Relaxed structures from a DFT study of these cases:
- C on Ga's site with added H near the interface of Si3N4 on the polar faces of GaN
- C on Ga's site near the interface of Si3N4 on the polar faces of GaN

They can include metastable forms and reference structures, such as a clean host or a free molecule. Learned potentials proposed many of the starting structures, and made any amorphous part.

A periodic cell (CGa74H21N146Si50, charge +1), relaxed in HSE06:
292
Lattice="11.4786 0 0 -0.4415 11.4701 0 -0.2932 -0.2245 23.9293" pbc="T T T"
H 7.305 10.252 0.054
N 10.161 1.225 0.468
N 0.031 6.626 0.542
N 9.185 4.407 0.709
N 6.995 1.962 0.839
N 3.837 2.71 0.85
N 6.133 4.98 0.783
N 10.543 9.637 0.797
N 4.303 11.081 0.783
N 1.68 0.423 0.912
N 0.759 3.57 0.851
N 3.047 5.782 0.929
N 8.297 7.351 0.931
N 5.276 8.076 0.935
N 2.159 8.854 0.883
N 7.43 10.387 1.046
Ga 8.745 2.493 1.256
Ga 10.129 7.834 1.305
Ga 9.243 10.963 1.348
Ga 6.532 0.258 1.442
Ga 0.399 1.685 1.376
Ga 5.689 3.17 1.417
Ga 10.953 4.884 1.434
Ga 4.753 6.258 1.434
Ga 1.762 7.026 1.396
Ga 0.829 10.175 1.436
Ga 3.379 0.897 1.464
Ga 2.579 4.076 1.478
Ga 7.846 5.563 1.481
Ga 3.922 9.335 1.507
Ga 7.012 8.6 1.606
N 8.804 2.488 3.285
N 10.104 7.838 3.264
N 6.535 0.182 3.406
N 3.47 0.939 3.424
N 0.35 1.748 3.361
N 5.654 3.262 3.386
N 2.564 3.995 3.425
N 10.965 4.857 3.377
N 7.888 5.566 3.423
N 4.808 6.312 3.411
N 1.657 7.084 3.407
N 3.918 9.354 3.431
N 0.786 10.104 3.428
N 9.238 10.902 3.35
N 7.035 8.585 3.522
Ga 1.67 0.446 3.995
Ga 10.096 1.215 4.007
Ga 7.011 1.987 3.953
Ga 3.898 2.73 4.036
Ga 0.795 3.519 4.01
Ga 9.211 4.25 3.984
Ga 6.105 5.033 4.032
Ga 3.009 5.802 3.987
Ga 2.132 8.857 4.035
Ga 10.513 9.567 4.017
Ga 7.455 10.423 4.018
Ga -0.104 6.643 4.054
Ga 8.422 7.341 4.057
Ga 5.242 8.072 4.074
Ga 4.346 11.153 4.063
N 7.004 1.982 5.929
N 9.211 4.243 5.934
N 1.639 0.411 5.975
N 10.102 1.141 5.972
N 3.889 2.745 5.988
N 0.772 3.558 5.968
N 6.147 5.071 5.974
N 2.964 5.829 5.959
N 5.293 8.083 6.007
N 2.156 8.875 5.978
N 7.452 10.412 5.965
N 4.341 11.156 6.005
N -0.324 6.827 6.076
N 8.688 7.435 6.068
N 10.447 9.275 6.064
Ga 6.553 0.21 6.606
Ga 3.427 0.948 6.624
Ga 0.365 1.733 6.631
Ga 8.764 2.446 6.587
Ga 5.68 3.251 6.592
Ga 2.561 4.03 6.607
Ga 10.922 4.833 6.608
Ga 7.946 5.558 6.576
Ga 4.769 6.305 6.605
Ga 1.659 7.133 6.609
C 10.099 7.855 6.591
Ga 7.078 8.634 6.593
Ga 3.93 9.365 6.62
Ga 0.792 10.074 6.637
Ga 9.209 10.815 6.631
N 10.098 7.863 8.155
N 8.758 2.478 8.533
N 5.665 3.232 8.537
N 10.982 4.783 8.535
N 7.879 5.551 8.491
N 4.779 6.282 8.543
N 1.712 7.089 8.529
N 7.002 8.623 8.515
N 6.546 0.189 8.561
N 3.439 0.957 8.574
N 0.384 1.723 8.593
N 2.572 4.014 8.557
N 3.899 9.349 8.551
N 0.817 10.129 8.584
N 9.209 10.888 8.569
Ga -0.074 6.605 9.046
Ga 8.353 7.347 9.028
Ga 9.199 4.279 9.126
Ga 5.236 8.071 9.139
Ga 10.087 1.216 9.194
Ga 6.987 1.974 9.191
Ga 3.894 2.744 9.215
Ga 0.833 3.509 9.239
Ga 6.12 5.011 9.152
Ga 3.007 5.793 9.199
Ga 2.145 8.853 9.226
Ga 10.544 9.66 9.209
Ga 7.432 10.394 9.199
Ga 4.317 11.137 9.182
Ga 1.701 0.436 9.279
N 9.198 4.331 11.037
N -0.083 6.656 10.976
N 8.375 7.383 10.952
N 10.063 1.235 11.126
N 6.143 4.984 11.097
N 2.998 5.803 11.137
N 5.251 8.038 11.068
N 4.279 11.088 11.112
N 1.709 0.422 11.247
N 6.991 1.959 11.152
N 3.895 2.755 11.166
N 0.825 3.534 11.225
N 2.152 8.832 11.168
N 10.55 9.722 11.248
N 7.424 10.39 11.155
Ga 10.958 4.881 11.618
Ga 6.472 0.157 11.723
Ga 8.773 2.557 11.695
Ga 7.881 5.629 11.681
Ga 4.795 6.245 11.705
Ga 10.09 7.896 11.717
Ga 7.011 8.571 11.676
Ga 0.351 1.713 11.841
Ga 5.666 3.215 11.777
Ga 1.66 7.054 11.787
Ga 3.939 9.275 11.75
Ga 9.127 10.991 11.846
Ga 3.482 0.958 11.861
Ga 2.604 4.052 11.924
Ga 0.93 10.099 11.99
H 3.702 1.098 13.438
H 0.22 1.516 13.382
N 8.956 2.948 13.537
N 6.11 0.018 13.555
N 10.806 5.205 13.553
N 8.099 5.776 13.593
N 5.019 6.087 13.596
N 9.994 7.819 13.608
N 6.986 8.262 13.564
N 1.391 7.132 13.71
N 4.058 8.673 13.729
N 2.952 4.275 13.796
N 9.033 -0.005 13.926
N 5.579 3.125 13.87
N 1.555 9.811 13.945
H -0.004 4.541 13.973
H 6.548 3.382 14.088
Si 9.165 4.573 14.053
Si 8.401 7.412 14.137
H 4.265 9.603 14.121
Si 5.498 7.599 14.182
Si -0.221 6.836 14.251
Si 4.553 4.639 14.361
H 0.457 2.659 14.456
Si 2.378 8.335 14.466
H 9.329 10.973 14.48
Si 5.625 1.34 14.598
Si 6.969 11.181 14.62
Si 8.853 1.717 14.707
N 0.556 3.409 15.142
Si 0.897 10.597 15.248
N 7.277 1.376 15.286
Si 2.178 3.911 15.269
N 1.528 0.803 15.509
N 9.217 4.335 15.718
N 10.675 10.65 15.672
N 3.369 2.742 15.847
N 8.467 7.851 15.843
N 4.668 0.471 15.903
N 10.113 1.841 15.901
N 5.696 7.648 15.891
N 6.594 10.173 15.922
N -0.393 6.784 15.999
N 4.702 4.829 16.09
Si 10.619 3.467 16.16
N 2.806 8.039 16.153
Si -0.093 0.805 16.282
Si 3.027 1.18 16.281
H 9.044 5.115 16.335
N 1.949 5.254 16.4
Si 7.039 8.585 16.434
Si 9.803 7.578 16.89
Si 4.377 7.925 16.887
N 1.286 10.018 16.884
Si 5.276 10.864 16.916
Si 4.533 3.339 16.987
H 6.417 2.052 17.077
Si 0.491 5.751 17.147
Si 3.442 5.391 17.205
Si -0.364 10.194 17.291
N 4.245 9.574 17.51
N 11.065 4.214 17.606
Si 2.511 9.159 17.589
N 5.686 2.353 17.725
H 6.808 6.045 17.846
N 2.597 1.354 17.928
N 10.299 8.91 17.929
N -0.141 0.31 18.001
N 9.399 6.428 18.084
N 4.062 6.699 18.095
N 7.083 8.766 18.149
N 6.841 0.116 18.175
N 3.498 4.002 18.206
H 2.05 0.613 18.337
N 0.601 6.748 18.58
H 8.74 2.142 18.691
Si 7.931 5.989 18.798
Si 2.679 2.725 18.945
Si 7.367 10.358 18.877
Si 10.066 3.888 19.048
N 9.658 2.207 19.12
Si 5.901 1.275 19.157
N 8.36 4.426 19.347
N 2.112 8.845 19.326
Si 10.369 0.681 19.418
Si 10.567 6.511 19.37
N 8.978 10.671 19.496
Si 10.108 9.293 19.63
Si 6.503 8.121 19.714
Si 4.276 6.276 19.82
Si 1.603 7.263 19.928
N 4.982 -0.072 19.961
N 1.308 3.026 19.976
N 3.822 2.288 20.129
N 10.936 4.977 20.075
N 5.426 4.902 20.189
N 7.499 6.857 20.249
N 2.563 5.859 20.266
N 9.895 7.771 20.316
N 4.896 7.923 20.266
N 6.643 9.749 20.318
N 6.402 2.478 20.372
Si 7.112 4.046 20.445
N 2.142 0.317 20.51
Si 1.13 4.655 20.612
N -0.025 9.886 20.578
Si 1.72 10.06 20.57
Si 3.775 0.726 20.806
Si 4.9 3.361 20.767
Si 4.784 9.733 20.801
N 10.991 0.933 21.144
Si 1.133 1.597 21.059
H -0.383 10.695 21.098
N 0.695 7.357 21.546
Si 8.691 7.369 21.469
H 0.147 8.215 21.495
N 3.141 9.881 21.668
Si 7.26 10.083 21.919
N 8.373 0.269 22.166
N 7.364 4.3 22.189
N 0.776 4.821 22.325
N 8.196 8.733 22.333
N 4.521 3.625 22.429
N 9.547 6.022 22.369
N 5.531 10.137 22.406
H 7.567 0.819 22.477
N 4.071 0.929 22.485
Si 9.809 1.249 22.508
N 10.119 3.025 22.547
N 1.672 2.291 22.554
H 5.485 6.114 22.586
Si -0.164 6.227 22.635
Si 8.969 4.394 22.851
Si 5.788 4.715 22.953
Si 4.052 10.817 22.955
Si 3.427 2.397 23.053
Si 0.378 3.348 23.052
H 10.2 9.43 23.707
H 5.042 7.91 23.848
H 1.906 8.633 23.792
H 7.922 7.284 23.853

A periodic cell (CGa74H21N146Si50, net moment 1 μB), relaxed in HSE06:
292
Lattice="11.4786 0 0 -0.4415 11.4701 0 -0.2932 -0.2245 23.9293" pbc="T T T"
H 7.347 10.223 0.062
N 10.174 1.209 0.467
N 0.051 6.611 0.537
N 9.192 4.394 0.696
N 7.009 1.948 0.828
N 3.856 2.692 0.847
N 0.784 3.546 0.834
N 6.162 4.967 0.783
N 10.554 9.614 0.824
N 4.316 11.072 0.782
N 1.696 0.398 0.895
N 3.087 5.756 0.872
N 5.302 8.069 0.938
N 2.181 8.847 0.861
N 8.331 7.347 0.956
N 7.448 10.374 1.054
Ga 8.755 2.483 1.265
Ga 6.547 0.247 1.445
Ga 0.419 1.663 1.373
Ga 5.708 3.16 1.423
Ga 10.971 4.851 1.416
Ga 4.777 6.246 1.43
Ga 1.808 7.007 1.365
Ga 10.166 7.811 1.37
Ga 0.845 10.154 1.448
Ga 9.26 10.947 1.374
Ga 3.387 0.882 1.47
Ga 2.602 4.069 1.471
Ga 7.873 5.559 1.496
Ga 3.937 9.322 1.508
Ga 7.035 8.588 1.63
N 0.366 1.711 3.348
N 8.812 2.483 3.283
N 10.989 4.79 3.321
N 1.733 7.067 3.334
N 10.159 7.794 3.325
N 6.541 0.18 3.406
N 3.475 0.926 3.425
N 5.674 3.26 3.387
N 2.589 3.981 3.41
N 7.92 5.571 3.436
N 4.848 6.302 3.396
N 3.929 9.347 3.428
N 0.789 10.079 3.436
N 9.247 10.889 3.368
N 7.054 8.582 3.541
Ga 1.677 0.415 4.01
Ga 10.107 1.214 4.009
Ga 7.024 1.984 3.961
Ga 3.916 2.718 4.037
Ga 0.822 3.482 4.005
Ga 9.245 4.251 3.989
Ga 6.141 5.032 4.042
Ga 3.052 5.786 3.989
Ga 2.137 8.824 4.033
Ga 7.458 10.424 4.037
Ga 0.006 6.541 4.062
Ga 8.457 7.349 4.105
Ga 5.25 8.064 4.076
Ga 10.516 9.542 4.059
Ga 4.351 11.142 4.066
N 7.012 1.995 5.934
N 9.246 4.265 5.936
N 3.103 5.768 5.946
N 0.084 6.426 5.915
N 1.64 0.351 5.986
N 10.092 1.193 5.97
N 3.922 2.716 5.987
N 0.844 3.422 5.954
N 6.211 5.079 5.983
N 5.251 8.094 6.007
N 2.136 8.836 5.975
N 7.418 10.449 5.981
N 4.331 11.148 6.008
N 8.587 7.555 6.135
N 10.342 9.388 6.124
Ga 6.528 0.236 6.613
Ga 3.417 0.933 6.622
Ga 0.383 1.683 6.635
Ga 8.768 2.493 6.587
Ga 5.696 3.266 6.59
Ga 2.59 4.005 6.586
Ga 11.036 4.764 6.555
Ga 8.003 5.598 6.592
Ga 4.824 6.294 6.611
Ga 1.726 7.023 6.556
Ga 6.993 8.681 6.611
Ga 3.886 9.358 6.618
Ga 9.162 10.913 6.645
Ga 0.761 10.021 6.652
C 9.747 8.208 6.774
N 9.985 7.988 8.204
N 8.742 2.509 8.539
N 5.658 3.252 8.541
N 2.571 4.019 8.548
N 10.98 4.781 8.519
N 7.88 5.585 8.509
N 1.715 7.093 8.51
N 6.952 8.662 8.54
N 6.518 0.216 8.572
N 3.421 0.965 8.577
N 0.374 1.724 8.605
N 4.782 6.296 8.556
N 3.869 9.365 8.556
N 0.783 10.129 8.603
N 9.169 10.942 8.588
Ga -0.099 6.632 8.953
Ga 9.204 4.308 9.117
Ga 8.296 7.388 9.073
Ga 10.07 1.252 9.203
Ga 6.977 1.996 9.192
Ga 3.885 2.754 9.207
Ga 0.828 3.521 9.226
Ga 6.12 5.028 9.155
Ga 2.996 5.8 9.186
Ga 5.202 8.09 9.15
Ga 2.117 8.849 9.216
Ga 10.496 9.705 9.241
Ga 7.405 10.425 9.21
Ga 4.295 11.148 9.183
Ga 1.686 0.437 9.281
N -0.108 6.684 10.93
N 9.183 4.351 11.038
N 8.341 7.4 10.988
N 10.049 1.258 11.138
N 6.129 4.997 11.105
N 2.983 5.815 11.134
N 5.228 8.054 11.083
N 4.262 11.1 11.119
N 6.979 1.975 11.158
N 3.883 2.766 11.165
N 0.814 3.551 11.222
N 2.131 8.847 11.169
N 7.406 10.411 11.17
N 1.697 0.436 11.258
N 10.527 9.751 11.278
Ga 10.947 4.91 11.587
Ga 6.454 0.174 11.724
Ga 8.76 2.579 11.694
Ga 7.864 5.64 11.689
Ga 4.776 6.257 11.703
Ga 10.074 7.912 11.708
Ga 6.985 8.595 11.691
Ga 0.339 1.734 11.839
Ga 5.652 3.229 11.772
Ga 1.633 7.067 11.761
Ga 3.914 9.289 11.751
Ga 3.47 0.973 11.861
Ga 2.591 4.066 11.915
Ga 9.109 11.015 11.857
Ga 0.91 10.114 11.99
H 3.717 1.119 13.443
H 0.211 1.536 13.383
N 8.941 2.958 13.542
N 10.795 5.215 13.538
N 6.097 0.023 13.557
N 8.084 5.783 13.604
N 5.005 6.096 13.598
N 9.983 7.824 13.605
N 6.973 8.274 13.579
N 1.378 7.138 13.699
N 4.045 8.679 13.735
N 2.945 4.278 13.794
N 9.018 0.007 13.935
N 5.569 3.133 13.871
H -0.011 4.551 13.946
N 1.546 9.816 13.949
Si 9.158 4.583 14.049
H 6.539 3.387 14.086
Si 8.391 7.419 14.136
H 4.249 9.609 14.127
Si -0.231 6.842 14.242
Si 5.485 7.606 14.184
H 0.447 2.668 14.444
Si 4.545 4.645 14.358
Si 2.366 8.336 14.461
H 9.315 10.983 14.484
Si 5.604 1.346 14.592
Si 6.954 11.191 14.623
Si 8.837 1.726 14.709
N 0.548 3.414 15.135
Si 0.888 10.6 15.249
N 7.26 1.384 15.288
Si 2.171 3.913 15.263
N 1.517 0.806 15.51
N 9.215 4.345 15.716
N 10.665 10.653 15.675
N 3.36 2.742 15.844
N 8.461 7.857 15.844
N 4.655 0.471 15.905
N 10.102 1.847 15.901
N 5.687 7.65 15.894
N 6.584 10.176 15.921
N -0.398 6.788 15.995
N 4.695 4.829 16.089
Si 10.614 3.472 16.153
N 2.795 8.039 16.153
Si -0.103 0.809 16.282
Si 3.018 1.181 16.279
H 9.048 5.125 16.334
N 1.943 5.254 16.398
Si 7.031 8.588 16.432
Si 9.799 7.581 16.888
Si 4.367 7.925 16.887
N 1.28 10.023 16.887
Si 5.266 10.864 16.915
Si 4.526 3.337 16.983
H 6.408 2.05 17.068
Si 0.485 5.753 17.142
Si 3.436 5.39 17.203
Si -0.371 10.199 17.294
N 4.236 9.574 17.509
N 11.062 4.215 17.601
Si 2.503 9.158 17.587
N 5.68 2.351 17.719
H 6.807 6.048 17.842
N 2.591 1.354 17.927
N 10.295 8.912 17.929
N -0.147 0.314 18.001
N 9.397 6.43 18.082
N 4.055 6.698 18.094
N 7.08 8.767 18.147
N 6.839 0.116 18.172
N 3.493 4 18.203
H 2.046 0.613 18.338
N 0.598 6.747 18.576
H 8.735 2.14 18.7
Si 7.929 5.988 18.794
Si 2.679 2.723 18.945
Si 7.365 10.358 18.876
Si 10.063 3.887 19.043
N 9.655 2.206 19.123
Si 5.897 1.274 19.153
N 8.357 4.424 19.336
N 2.109 8.84 19.324
Si 10.367 0.681 19.422
Si 10.566 6.51 19.369
N 8.976 10.67 19.496
Si 10.106 9.292 19.632
Si 6.503 8.119 19.713
Si 4.275 6.271 19.817
Si 1.601 7.258 19.927
N 4.981 -0.076 19.954
N 1.305 3.021 19.97
N 3.824 2.284 20.125
N 10.934 4.974 20.068
N 5.425 4.897 20.18
N 7.499 6.854 20.245
N 2.561 5.854 20.261
N 9.892 7.769 20.315
N 4.896 7.919 20.262
N 6.643 9.746 20.316
N 6.403 2.475 20.362
Si 7.114 4.042 20.439
N 2.144 0.311 20.502
Si 1.126 4.65 20.609
N -0.024 9.882 20.577
Si 1.721 10.054 20.568
Si 3.777 0.72 20.803
Si 4.902 3.357 20.766
Si 4.784 9.73 20.799
N 10.995 0.925 21.142
Si 1.137 1.591 21.055
H -0.382 10.693 21.096
N 0.694 7.349 21.54
Si 8.692 7.362 21.472
H 0.146 8.207 21.493
N 3.142 9.877 21.663
Si 7.259 10.079 21.92
N 8.376 0.262 22.168
N 7.373 4.291 22.178
N 0.775 4.813 22.317
N 8.194 8.728 22.329
N 4.534 3.615 22.428
N 9.549 6.015 22.364
N 5.531 10.131 22.401
H 7.577 0.805 22.511
N 4.079 0.92 22.479
Si 9.815 1.238 22.519
N 1.687 2.285 22.541
N 10.128 3.014 22.541
H 5.497 6.099 22.584
Si -0.162 6.22 22.643
Si 8.976 4.383 22.849
Si 0.391 3.335 23.045
Si 5.803 4.703 22.959
Si 4.056 10.81 22.959
Si 3.441 2.388 23.055
H 10.2 9.39 23.735
H 1.928 8.655 23.771
H 7.973 7.285 23.878
H 5.075 7.91 23.852

A periodic cell (CGa74H21N146Si50, charge -1), relaxed in HSE06:
292
Lattice="11.4786 0 0 -0.4415 11.4701 0 -0.2932 -0.2245 23.9293" pbc="T T T"
H 7.285 10.28 0.038
N 10.169 1.211 0.458
N 0.048 6.606 0.521
N 9.185 4.39 0.683
N 7.001 1.952 0.822
N 3.85 2.69 0.847
N 0.781 3.54 0.827
N 6.152 4.964 0.775
N 2.174 8.85 0.838
N 10.547 9.617 0.795
N 4.31 11.074 0.783
N 1.692 0.399 0.877
N 3.084 5.748 0.851
N 8.313 7.344 0.926
N 5.278 8.067 0.913
N 7.431 10.388 1.029
Ga 8.747 2.483 1.268
Ga 1.812 7.008 1.343
Ga 10.155 7.809 1.329
Ga 9.247 10.948 1.349
Ga 0.416 1.66 1.375
Ga 5.701 3.16 1.428
Ga 10.963 4.842 1.402
Ga 4.768 6.243 1.427
Ga 0.838 10.155 1.431
Ga 6.535 0.257 1.457
Ga 3.377 0.882 1.476
Ga 2.596 4.069 1.473
Ga 7.864 5.554 1.479
Ga 3.924 9.323 1.506
Ga 7.013 8.598 1.582
N 0.363 1.706 3.344
N 8.806 2.484 3.281
N 10.979 4.773 3.297
N 1.744 7.074 3.302
N 10.15 7.782 3.273
N 9.234 10.892 3.334
N 6.531 0.187 3.407
N 3.463 0.924 3.428
N 5.666 3.26 3.388
N 2.583 3.982 3.409
N 7.908 5.562 3.408
N 4.843 6.302 3.388
N 3.918 9.351 3.423
N 0.782 10.077 3.412
N 7.029 8.595 3.486
Ga 1.666 0.404 4.023
Ga 10.102 1.209 4.005
Ga 7.02 1.987 3.973
Ga 3.908 2.717 4.046
Ga 0.815 3.48 4.013
Ga 9.239 4.256 3.99
Ga 6.136 5.033 4.046
Ga 3.045 5.788 3.995
Ga 0.015 6.529 4.004
Ga 8.425 7.352 4.022
Ga 2.125 8.825 4.033
Ga 10.503 9.535 4.007
Ga 7.451 10.423 4.022
Ga 5.242 8.068 4.066
Ga 4.344 11.142 4.075
N 0.169 6.354 5.823
N 7.016 1.996 5.938
N 9.246 4.276 5.934
N 3.123 5.764 5.946
N 1.63 0.325 5.994
N 10.093 1.176 5.96
N 3.922 2.709 5.992
N 0.846 3.404 5.958
N 6.22 5.078 5.984
N 8.536 7.546 5.996
N 5.247 8.098 5.997
N 2.126 8.839 5.974
N 10.33 9.322 6.021
N 7.42 10.448 5.963
N 4.332 11.147 6.012
Ga 6.535 0.234 6.623
Ga 3.41 0.924 6.635
Ga 0.382 1.669 6.648
Ga 8.777 2.495 6.595
Ga 5.7 3.269 6.601
Ga 2.59 4.005 6.591
Ga 11.043 4.767 6.557
Ga 8.007 5.625 6.612
Ga 4.837 6.295 6.618
Ga 1.737 7.02 6.552
C 9.748 8.102 6.613
Ga 6.988 8.686 6.602
Ga 3.879 9.358 6.629
Ga 9.167 10.889 6.649
Ga 0.727 9.991 6.693
N 10.113 7.653 7.769
N 8.755 2.531 8.541
N 5.671 3.27 8.548
N 11 4.796 8.521
N 7.911 5.653 8.528
N 1.734 7.102 8.506
N 6.998 8.666 8.525
N 6.532 0.219 8.578
N 3.418 0.963 8.586
N 0.384 1.73 8.613
N 2.581 4.029 8.551
N 4.798 6.308 8.559
N 3.877 9.366 8.565
N 0.727 10.11 8.636
N 9.196 10.953 8.572
Ga -0.073 6.656 8.962
Ga 9.21 4.344 9.119
Ga 8.464 7.509 9.131
Ga 10.079 1.247 9.207
Ga 6.992 2.005 9.193
Ga 3.893 2.759 9.206
Ga 0.834 3.529 9.229
Ga 6.16 5.059 9.159
Ga 3.012 5.812 9.189
Ga 5.241 8.099 9.152
Ga 2.099 8.869 9.233
Ga 7.449 10.429 9.219
Ga 4.305 11.152 9.186
Ga 1.668 0.413 9.295
Ga 10.395 9.567 9.396
N -0.103 6.693 10.942
N 9.184 4.362 11.047
N 10.05 1.279 11.145
N 6.129 5.002 11.11
N 2.989 5.832 11.139
N 8.313 7.38 11.064
N 5.237 8.071 11.088
N 4.275 11.111 11.124
N 6.984 1.984 11.161
N 3.89 2.783 11.166
N 0.819 3.565 11.225
N 2.127 8.873 11.193
N 7.432 10.425 11.188
N 1.724 0.461 11.277
N 10.562 9.853 11.533
Ga 10.947 4.925 11.593
Ga 6.473 0.177 11.723
Ga 8.767 2.593 11.696
Ga 7.857 5.641 11.716
Ga 4.785 6.271 11.702
Ga 10.071 7.976 11.688
Ga 6.994 8.609 11.713
Ga 3.916 9.297 11.749
Ga 0.345 1.744 11.838
Ga 5.658 3.241 11.766
Ga 1.632 7.087 11.769
Ga 3.491 0.992 11.851
Ga 2.591 4.082 11.91
Ga 9.127 11.051 11.936
Ga 0.917 10.153 12.066
H 0.213 1.566 13.386
H 3.799 1.156 13.45
N 6.099 0.019 13.558
N 8.932 2.958 13.556
N 10.794 5.207 13.551
N 8.066 5.769 13.642
N 5.003 6.1 13.603
N 9.981 7.798 13.614
N 6.974 8.281 13.606
N 1.381 7.145 13.714
N 4.053 8.673 13.749
N 2.945 4.277 13.797
N 5.568 3.142 13.868
H -0.013 4.539 13.948
N 9.004 0.03 13.978
N 1.598 9.828 13.997
H 6.538 3.39 14.089
Si 9.155 4.58 14.064
Si 8.395 7.41 14.139
H 4.255 9.607 14.133
Si -0.234 6.839 14.243
Si 5.489 7.606 14.193
H 0.445 2.667 14.447
Si 4.547 4.647 14.353
Si 2.379 8.333 14.477
H 9.303 10.996 14.509
Si 5.57 1.345 14.57
Si 6.941 11.204 14.64
Si 8.816 1.736 14.73
N 0.552 3.403 15.15
N 7.229 1.396 15.3
Si 2.173 3.91 15.264
Si 0.899 10.597 15.275
N 1.512 0.806 15.524
N 9.219 4.338 15.733
N 10.672 10.645 15.691
N 3.361 2.737 15.847
N 4.644 0.46 15.909
N 10.093 1.845 15.92
N 5.688 7.644 15.908
N 8.464 7.857 15.854
N 6.576 10.177 15.932
N -0.393 6.784 16.005
N 4.695 4.825 16.09
Si 10.618 3.466 16.162
N 2.798 8.031 16.175
Si -0.109 0.805 16.286
Si 3.016 1.176 16.285
H 9.057 5.124 16.345
N 1.946 5.249 16.404
Si 7.032 8.587 16.43
Si 9.802 7.579 16.889
Si 4.372 7.921 16.9
N 1.285 10.029 16.916
Si 5.259 10.862 16.919
Si 4.528 3.333 16.981
H 6.396 2.034 17.057
Si 0.488 5.75 17.145
Si 3.44 5.386 17.204
Si -0.368 10.198 17.308
N 4.239 9.569 17.527
N 11.067 4.21 17.61
Si 2.507 9.153 17.599
N 5.679 2.344 17.719
H 6.809 6.046 17.84
N 2.592 1.35 17.933
N 10.299 8.908 17.939
N -0.151 0.314 18.012
N 9.4 6.428 18.086
N 4.061 6.69 18.103
N 6.84 0.113 18.178
N 3.497 3.996 18.206
N 7.081 8.764 18.15
H 2.041 0.61 18.339
N 0.602 6.741 18.582
H 8.74 2.137 18.686
Si 7.931 5.986 18.791
Si 2.678 2.72 18.943
Si 7.364 10.354 18.877
Si 10.063 3.884 19.045
N 9.649 2.204 19.132
Si 5.9 1.271 19.151
N 8.355 4.422 19.335
N 2.113 8.832 19.336
Si 10.363 0.678 19.427
Si 10.568 6.507 19.37
N 8.975 10.665 19.503
Si 10.106 9.288 19.638
Si 6.502 8.116 19.713
Si 4.276 6.266 19.821
Si 1.603 7.252 19.932
N 4.98 -0.077 19.957
N 1.303 3.016 19.968
N 3.818 2.283 20.129
N 10.932 4.97 20.071
N 5.425 4.893 20.181
N 7.498 6.85 20.244
N 2.563 5.847 20.266
N 9.895 7.764 20.318
N 4.897 7.914 20.269
N 6.64 9.743 20.317
N 6.4 2.472 20.362
Si 7.111 4.04 20.436
N 2.144 0.304 20.505
Si 1.126 4.644 20.607
N -0.025 9.877 20.586
Si 1.722 10.048 20.575
Si 3.776 0.719 20.804
Si 4.9 3.353 20.765
Si 4.784 9.729 20.802
N 10.995 0.921 21.144
Si 1.137 1.586 21.053
H -0.38 10.692 21.1
N 0.696 7.343 21.541
Si 8.691 7.356 21.467
H 0.149 8.202 21.495
N 3.143 9.873 21.67
Si 7.262 10.076 21.917
N 8.375 0.26 22.164
N 7.368 4.287 22.173
N 0.775 4.807 22.313
N 8.196 8.724 22.321
N 4.53 3.612 22.425
N 9.546 6.008 22.356
N 5.533 10.132 22.402
H 7.576 0.8 22.512
N 4.08 0.919 22.478
Si 9.814 1.237 22.519
N 1.688 2.281 22.536
N 10.127 3.012 22.532
H 5.496 6.095 22.576
Si -0.164 6.212 22.636
Si 8.972 4.378 22.841
Si 0.391 3.33 23.04
Si 5.798 4.699 22.955
Si 4.056 10.811 22.962
Si 3.437 2.385 23.056
H 1.931 8.664 23.749
H 10.198 9.401 23.705
H 7.952 7.274 23.848
H 5.029 7.9 23.826
